crystal; case; functional; remark; quadrupole coupling C_Q of ¹⁷O [MHz]; field-gradient asymmetry η
amorphous InGaZnO4 quenched at 270 K/ps; "O atom (neighbours In at 2.03 Å (which has 5 O), In at 2.07 Å (5 O), In at 2.10 Å (6 O); 2.58 Å from the defect) at an O vacancy holding one H (charge +1; as H on metal; the missing O was bonded to 1 In and 3 Zn; nearest metals Zn at 1.9 Å, Zn at 2.3 Å, In at 2.6 Å, Zn at 2.9 Å and Ga at 3.2 Å)"; r2SCAN meta-GGA; "such values missed their lab check; a learned potential made the glass; includes a lasting rearrangement of the glass"; 5.12; 0.31